Simulation summary

formula & space group & system & theory & remark & calculated band-gap energy [eV] \\
\hline
trigonal Cd4HgZnTe6 & P3m1 & +3% strain along [0001], no Poisson relaxation & WC & doubtful: the gap is so narrow that the bands may be crossed or inverted & 0.08 \\
hexagonal Ta4Ti3 & P6/mmm & - & hybrid DFT (HSE06) & - & 0.00 \\